Simulation summary

| Crystal | Case | Theory | Remark | Result |
|---|---|---|---|---|
| a-Si₃N₄ surface at coverages of 4.3 nm⁻² for F and 4.3 nm⁻² for NH | reaction Mo(CO)6 → Mo(CO)5* + CO, cell footprint 1.16 nm², gas pressure set to 10 Pa | transition-state theory on ωB97M-V//r2SCAN+rVV10 | not checked against measurements; its edge-sharing tetrahedra may be unusually reactive; one patch of a glass that a learned potential made; the slab has a lower form | Arrhenius activation energy of desorption of the gaseous product (250 °C) 0.16 eV; log10 of the rate constant of desorption of the gaseous product in s⁻¹ (250 °C) 12.9 |
| a-Al₂O₃ with a surface OH coverage of 7.2 per nm² | reaction OH* + PhPO3H2 → C6H6O3P* + H2O (PhPO3H2 = phenylphosphonic acid), cell footprint 1.11 nm², gas pressure set to 10 Pa | transition-state theory on r2SCAN+rVV10 | not checked against measurements; one patch of a glass that a learned potential made; the slab has a lower form; with estimated vibrations | Arrhenius activation energy of desorption of the gaseous product (250 °C) 1.02 eV; log10 of the prefactor of desorption of the gaseous product in s⁻¹ (250 °C) 16.4; log10 of the rate constant of desorption of the gaseous product in s⁻¹ (250 °C) 6.6 |